Calculations on neutral interstitial Te in MgZn₆Te₇ (space group R3m) (42-atom supercell, referenced to the pure elements) with DFT (r2SCAN) yield an E_form of 1.88 eV.
With PET-OMat-S (machine-learned potential), we obtain for a neutral Co vacancy (site 2 of 3) in Ru₃Co₃Ge₂Si₄ (space group Amm2) (36-atom supercell, referenced to the pure elements) an E_form of 0.79 eV.
With TM, we obtain for a neutral interstitial N atom in Ca₅Y₃S₈ (space group R3̄m) (32-atom supercell, referenced to the pure elements) (remark: doubtful: it includes the strain energy of another functional's geometry) an E_form of 0.81 eV.
Calculations on a neutral Pd vacancy in PdAl₃ (space group Pnma) (supercell of 32 atoms, under palladium-rich conditions) with DFT (r2SCAN) yield an E_form of 2.76 eV.
With hybrid DFT (HSE06), we obtain for a neutral interstitial O atom in Ba₃Ca₃As₂P₄ (space group P6̄2m) (36-atom supercell, referenced to the pure elements) (remark: doubtful: it includes the strain energy of another functional's geometry) an E_form of -3.37 eV.
Calculations on a neutral C vacancy (next to 6 W) in TaWC (space group P3̄m1) (48-atom supercell, referenced to the pure elements) with DFT (PBEsol) yield an E_form of 0.62 eV.
Calculations on a neutral Pd-on-Hf antisite defect in HfPd₆In (space group P4/mmm) (32-atom supercell, referenced to the pure elements) with hybrid DFT (HSE06) (remark: doubtful: it includes the strain energy of another functional's geometry) yield an E_form of 4.57 eV.
With r2SCAN+D3(BJ), we obtain for a neutral Ir vacancy (site 3 of 3) in Ca₂Ir₄ZnP₃ (space group P4̄m2) (30-atom supercell, referenced to the pure elements) (remark: doubtful: it includes the strain energy of another functional's geometry) an E_form of 0.36 eV.
Calculations on a neutral interstitial H atom in Ti₂IrGe₂ (space group P4/mnc) (40-atom supercell, referenced to the pure elements) with r2SCAN+SOC yield an E_form of 0.13 eV.
With DFT (r2SCAN), we obtain for a neutral Al-on-Hf antisite defect (next to 3 Al, 12 Mn and 1 Nb) in Hf₂NbMn₈Al (space group P3m1) (36-atom supercell, referenced to the pure elements) (remark: doubtful) an E_form of -0.99 eV.
Calculations on a neutral Al-on-Ti antisite defect in Ti₆Ir₇Al₁₆ (space group Fm3̄m) (29-atom supercell, referenced to the pure elements) with MS-B86bl (remark: doubtful: it includes the strain energy of another functional's geometry) yield an E_form of 0.09 eV.
Calculations on a neutral Sn vacancy in Cs₂SnBr₄I₂ (space group I4/mmm) (36-atom supercell, referenced to the pure elements) with DFT (r2SCAN) yield an E_form of 3.98 eV.
Calculations on a neutral N interstitial in Ag3Ga2Al6 (space group R-3m) (44-atom cell, from the pure elements) with DFT (LDA) (remark: doubtful: it includes the strain energy of another functional's geometry) yield an E_form of -2.08 eV.
With vdW-DF2, we obtain for a neutral Sc vacancy (next to 1 As and 5 Te) in Sc₃AsTe₃ (space group P2₁/m) (28-atom supercell, referenced to the pure elements) (remark: doubtful: it includes the strain energy of another functional's geometry) an E_form of 4.01 eV.
With OFR2, we obtain for a neutral H interstitial in LaFeAl11 (space group P-1) (26-atom cell, from the pure elements) (remark: doubtful: it includes the strain energy of another functional's geometry) an E_form of 0.18 eV.
With r2SCAN+D3(BJ), we obtain for a neutral S vacancy in SrH2S2 (space group P-3m1) (45-atom cell, from the pure elements) an E_form of 2.43 eV.